{"formula": "rock salt InN", "sg": "Fm3̄m", "case": "(110) surface plane, film 9.8 angstroms in thickness", "xc": "GGA-PBE", "work function [eV]": 4.28}